DFT results

We ran r2SCAN+U on monoclinic Ca2NiVO6 in P21/m, monoclinic and found that its magnetisation μ_0M is 0.11 T and its spin polarization of the density of states at the Fermi level is 100 %.

We ran r2SCAN on In3AlP4 in P-43m and found that its shear modulus of elasticity is 37.7 GPa, its Young modulus is 96.7 GPa, its Poisson's coefficient ν is 0.28, its density is 4.23 g/cm^3, its B is 73.6 GPa and its universal anisotropy index A^U is 0.61.

We ran r2SCAN+rVV10 on monoclinic Cs2Bi2US6 in C2/m, monoclinic and found that its principal EFG component V_zz at the Cs site is -12.3 ×10²¹ V/m², its η_Q(Cs) is 0.15, its magnitude of e²qQ/h at the Cs site is 1.02 MHz, its max. NQR freq. (Cs) is 0.217 MHz, its principal EFG component V_zz at the Bi site is -4.13 ×10²¹ V/m² and its η_Q(Bi) is 0.72.

We ran r2SCAN on CsRbHfF6 in P-31c and found that its principal EFG component V_zz at the Cs site is 6.37 ×10²¹ V/m², its η_Q(Cs) is 0.00, its magnitude of e²qQ/h at the Cs site is 0.528 MHz, its max. NQR freq. (Cs) is 0.113 MHz, its principal EFG component V_zz at the Rb site is 4.23 ×10²¹ V/m² and its η_Q(Rb) is 0.00.

When CsV3[BP2O8(OH)2]2·2H2O in C2/m is calculated with r2SCAN+U, the electron effective mass for density of states calculations is 9.6 m0, the effective conduction band density of states (300 K) is 7.5e+20 cm^-3, the energy separation to the next conduction band of the same spin is 0.27 eV, the energy distance to the bottom of the conduction band of opposite spin is 1.28 eV, the m_h is 9.2 m0 and the hole DOS mass m_dh is 7.9 m0.

We ran r2SCAN+rVV10 on tetragonal GdZrSb in I4/mmm, tetragonal (remark: metallic, and in good metals electrons carry most of the heat) and found that its K/μ is 2.04, its v_l is 4.19 km/s, its transverse acoustic velocity is 2.28 km/s, its average speed of sound is 2.54 km/s, its Debye temperature is 257 K and its κ_L,min is 0.56 W/m-K.

We ran r2SCAN on tetragonal FeCo7 in P4/mmm, tetragonal and found that its 11 component of the elastic stiffness tensor in Voigt notation is 253 GPa, its 12 component of the elastic stiffness tensor in Voigt notation is 189 GPa, its 13 component of the elastic stiffness tensor in Voigt notation is 178 GPa, its 33 component of the elastic stiffness tensor in Voigt notation is 250 GPa, its 44 component of the elastic stiffness tensor in Voigt notation is 139 GPa and its 66 component of the elastic stiffness tensor in Voigt notation is 149 GPa.

When monoclinic C6N2Se2S2Cl2 in P21/c, monoclinic is calculated with r2SCAN+rVV10 shifted to the HSE06 gap, the photon energy at which the direct absorption coefficient reaches 10 μm⁻¹ is 1.19 eV and the maximum theoretical PV efficiency for a 0.5-micrometer-thick absorber (direct absorption only) is 28.5 %.

We ran r2SCAN on hexagonal YRhAg in P63/mmc, hexagonal and found that its ε″ (interband, 3 eV) is 13 and its ε″ (interband, 5 eV) is 3.7.

When monoclinic KTlTeSe4 in Cm, monoclinic is calculated with r2SCAN+rVV10, the K 3p orbital occupancy per atom is 6.0, the occupied K 3p band center relative to the valence band maximum is -13.69 eV, the Tl 6s orbital occupancy per atom is 1.9, the occupied Tl 6s band center relative to the valence band maximum is -4.67 eV, the Tl 6p orbital occupancy per atom is 1.0 and the Te 5s orbital occupancy per atom is 1.9.

When tetragonal HfPd9Al2 in P4/mmm, tetragonal is calculated with r2SCAN, the ε″ (interband, 3 eV) is 13 and the ε″ (interband, 5 eV) is 7.0.

We ran r2SCAN+U+rVV10 on monoclinic NiFe2I8 in C2/m, monoclinic and found that its enthalpy of formation is -0.22 eV atom⁻¹.

We ran r2SCAN on SrCaO2 in P4/mmm and found that its average Bader charge of Sr is 1.52 e, its average Bader charge of Ca is 1.54 e and its average Bader charge of O is -1.53 e.

We ran HSE06 on hexagonal Rb3U3Ge2O13 in P-62c, hexagonal and found that its largest sphere-integrated U moment magnitude is 0.89 μ_B.

We ran r2SCAN+U on FeAsO2Cl in P21/m and found that its 46 component of the elastic stiffness tensor in Voigt notation is -22.5 GPa.

We ran r2SCAN on Ca3In2Ge3O12 garnet and found that its effective mass of electrons is 0.36 m0.

We ran r2SCAN shifted to the HSE06 gap on orthorhombic K2FeC4O4 in Fddd, orthorhombic and found that its refractive index in the long-wavelength limit is 1.89, its high-frequency dielectric constant ε_∞ is 3.57, its real part of the complex refractive index at 589 nm is 1.97, its Δn (long-wavelength limit) is 0.199, its birefringence at a wavelength of 589 nm is 0.229 and its Abbe number V_d is 16.

When Tutton's salt Tl2Fe(SO4)2·6H2O is calculated with r2SCAN+U, the magnitude of e²qQ/h at the S site is 1.30 MHz and the max. NQR freq. (S) is 0.685 MHz.

When BaSr2MnO5 in I4/mcm is calculated with r2SCAN+U, the electron effective mass for density of states calculations is 29 m0, the effective conduction band density of states (300 K) is 3.9e+21 cm^-3, the energy separation to the next conduction band of the same spin is 0.00 eV, the m_h is 1.7 m0, the hole DOS mass m_dh is 2.4 m0 and the 300 K effective density of valence-band states N_V is 9.1e+19 cm^-3.

When MnBr2 in R-3m is calculated with r2SCAN+U+rVV10, the Bader volume averaged over Mn sites is 12.2 Å3 and the Bader volume averaged over Br sites is 34.2 Å3.

We ran r2SCAN on hexagonal YCu3Zn2 in P6/mmm, hexagonal and found that its absorption cross section per particle volume (C_abs/V) for a small sphere immersed in water, 400 to 700 nm is 32 μm²/μm³ and its absorption cross section per particle volume (C_abs/V) for a small sphere immersed in water, 700 to 1350 nm is 2.7 μm²/μm³.

We ran r2SCAN on MgPt6Al in P4/mmm and found that its CIELAB lightness L* is 83, its CIE a* is -4, its b* is -4 and its CIELAB chroma C* is 5.

We ran r2SCAN on tetragonal Ca2Ni3PdSb4 in P-4m2, tetragonal and found that its unscreened Drude ħω_p is 4.14 eV, its lowest unscreened intraband plasma energy over electric-field directions is 3.52 eV, its lowest plasmon frequency is 14.60 eV, its plasmonic figure of merit −ε′/ε″ at 633 nm is 0.40, its solar absorptivity of the opaque material is 42 % and its luminous transmittance of a 10 nm thick film is 47 %.

We ran r2SCAN on Ta6Ru5Pd in Immm and found that its density of states at the Fermi level is 0.81 per eV per atom.